Simulation summary

Compound	Space group	Functional	Density [g/cm³]	Energy above competing phases [meV/atom]	Cohesive energy [eV/atom]
tetragonal Sr2GeO4	I4/mmm	r²SCAN	5.70	75	5.36